{"formula": "Pt₃AuZn₄", "sg": "P4/mmm, #123", "xc": "SevenNet-l3i5 (machine-learned potential)", "c44 [GPa]": 24.57, "Poisson's ratio (Hill)": 0.417, "polycrystalline P-wave velocity [km/s]": 3.732, "polycrystalline transverse sound velocity [km/s]": 1.410, "Debye temperature from elastic wave velocities [K]": 192.8}
{"formula": "CsCuBr₃", "sg": "I4/mmm, #139", "xc": "PET-OMat-S (machine-learned potential)", "c44 [GPa]": 6.01, "Poisson's ratio (Hill)": 0.308, "polycrystalline P-wave velocity [km/s]": 1.953, "polycrystalline transverse sound velocity [km/s]": 1.029, "Debye temperature from elastic wave velocities [K]": 106.8}
{"formula": "BaCdOS", "sg": "P63mc", "xc": "SevenNet-0 (machine-learned potential)", "c44 [GPa]": 20.61, "Poisson's ratio (Hill)": 0.346, "polycrystalline P-wave velocity [km/s]": 3.913, "polycrystalline transverse sound velocity [km/s]": 1.898, "Debye temperature from elastic wave velocities [K]": 217.4}
{"formula": "Nb2MoGa2", "sg": "P4/mbm", "xc": "SevenNet-0 (machine-learned potential)", "c44 [GPa]": 66.72, "Poisson's ratio (Hill)": 0.434}
{"formula": "Na₂SrCoO₄", "sg": "I4̄, #82", "xc": "PBEsol", "c44 [GPa]": 20.66, "maximum local spin moment [Bohr magnetons]": 1.891, "Poisson's ratio (Hill)": 0.298, "polycrystalline P-wave velocity [km/s]": 5.444, "polycrystalline transverse sound velocity [km/s]": 2.919, "Debye temperature from elastic wave velocities [K]": 411.9}
{"formula": "BaCaSb", "sg": "P4/nmm, #129", "xc": "MACE-MPA-0 (machine-learned potential)", "c44 [GPa]": 12.10, "Poisson's ratio (Hill)": 0.241}
{"formula": "TiCoAl", "sg": "P6̄2m, #189", "xc": "PET-OMat-S (machine-learned potential)", "c44 [GPa]": 93.25, "Poisson's ratio (Hill)": 0.320, "polycrystalline P-wave velocity [km/s]": 6.435, "polycrystalline transverse sound velocity [km/s]": 3.312, "Debye temperature from elastic wave velocities [K]": 460.5}
{"formula": "CoPt₃Cu₃", "sg": "R3m, #160", "xc": "MACE-MPA-0 (machine-learned potential)", "c44 [GPa]": 40.25, "Poisson's ratio (Hill)": 0.350, "polycrystalline P-wave velocity [km/s]": 4.295, "polycrystalline transverse sound velocity [km/s]": 2.065, "Debye temperature from elastic wave velocities [K]": 288.6}
{"formula": "ordered Mg₀.₅Hg₀.₂₅Zn₀.₂₅Te", "sg": "P3m1, #156", "xc": "PET-MAD-S 1.6 (machine-learned potential)", "c44 [GPa]": 9.33, "Poisson's ratio (Hill)": 0.357, "polycrystalline P-wave velocity [km/s]": 3.216, "polycrystalline transverse sound velocity [km/s]": 1.518, "Debye temperature from elastic wave velocities [K]": 158.7}
{"formula": "ordered Hg₀.₂Zn₀.₈Se₀.₂Te₀.₈", "sg": "R3m, #160", "xc": "Stillinger-Weber (force field)", "c44 [GPa]": 20.19, "Poisson's ratio (Hill)": 0.333, "polycrystalline P-wave velocity [km/s]": 3.598, "polycrystalline transverse sound velocity [km/s]": 1.801, "Debye temperature from elastic wave velocities [K]": 197.8}
{"formula": "Y₂ScAg", "sg": "P4/mmm, #123", "xc": "SevenNet-0 (machine-learned potential)", "c44 [GPa]": 15.29, "Poisson's ratio (Hill)": 0.395, "polycrystalline P-wave velocity [km/s]": 3.921, "polycrystalline transverse sound velocity [km/s]": 1.633, "Debye temperature from elastic wave velocities [K]": 183.0}
{"formula": "V₄Rh₅", "sg": "I4/mmm, #139", "xc": "PET-OMat-S (machine-learned potential)", "remark": "doubtful: the cell is unstable against strain in DFT", "c44 [GPa]": 138.4, "Poisson's ratio (Hill)": 0.347}
{"formula": "ordered CdGe₀.₅Si₀.₅P₂", "sg": "I4̄, #82", "xc": "HSE06", "c44 [GPa]": 56.04, "Poisson's ratio (Hill)": 0.276, "polycrystalline P-wave velocity [km/s]": 5.617, "polycrystalline transverse sound velocity [km/s]": 3.126, "Debye temperature from elastic wave velocities [K]": 370.9}
{"formula": "rutile HfO₂", "xc": "PBE0", "c44 [GPa]": 110.5, "Poisson's ratio (Hill)": 0.291, "experiment": "HfO2 (phase not stated): Poisson's ratio 0.2"}
{"formula": "ZrW₂", "sg": "P6₃/mmc, #194", "xc": "PET-OMat-S (machine-learned potential)", "c44 [GPa]": 60.18, "Poisson's ratio (Hill)": 0.336, "polycrystalline P-wave velocity [km/s]": 4.671, "polycrystalline transverse sound velocity [km/s]": 2.324, "Debye temperature from elastic wave velocities [K]": 292.2}
{"formula": "Nb4NiInC2", "sg": "P-6m2", "xc": "MACE-MPA-0 (machine-learned potential)", "c44 [GPa]": 48.61, "Poisson's ratio (Hill)": 0.344, "polycrystalline P-wave velocity [km/s]": 5.527, "polycrystalline transverse sound velocity [km/s]": 2.698, "Debye temperature from elastic wave velocities [K]": 366.6}